CeAu2Si2 (I4/mmm)
functional: OFR2
net magnetic moment μ: 0.18 Bohr magnetons per atom

ZrVN2 (P3m1)
functional: PET-OMat-S (machine-learned potential)
isotropic shear modulus μ (Hill approximation): 117.9 GPa
VRH-averaged elastic modulus E: 302.3 GPa
elastic modulus C11: 359.2 GPa
elastic modulus C12: 145.4 GPa
elastic modulus C13: 173.8 GPa
elastic modulus C33: 380.5 GPa

C6Br4O6Ru2 (C2/m)
functional: HSE06+D3
unit cell dimension a: 10.80 angstrom
b lattice parameter: 7.491 angstrom
lattice parameter c: 9.443 angstrom
density: 3.135 g/cm^3
mean nearest-neighbor separation: 1.537 angstrom
conventional-cell β: 107.0 °

TaZn7 (Fm-3m), uniaxially strained by +1.5% along [111]
functional: DFT-PBEsol
electronic DOS in a window of about ±0.2 eV centered on the Fermi energy: 0.284 states/eV per atom
uniaxial stress (tension positive): 2.340 GPa